crystal; symmetry; method; crystal density [g/cc]; nearest-neighbor distance averaged over all atoms [angstrom]; a [angstrom]; cell length b [angstrom]; c [angstrom]; cell angle beta (conventional cell) [°]
Sc2InAlGa2N6; Pm; HSE06 hybrid DFT; 6.087; 2.121; 5.325; 3.084; 7.560; 90.34